DFT results

| crystal | symmetry | functional | remark | energy of mixing from YScTa2O8 and YLuTa2O8 in the C2 structure [meV/atom] |
|---|---|---|---|---|
| Y2LuScTa4O16 | C2, #5 | SCAN | doubtful: it includes the strain energy of another functional's geometry | 0.695 |